[rev-vdW-DF2] the reaction BHOC(CH3)(CHC(CH3)(O))* → acac* + BH* on Pt(111), acac: acetylacetonate (remark: not checked against measurements): surface reaction energy ΔE, each adsorbate in its own cell = 0.52 eV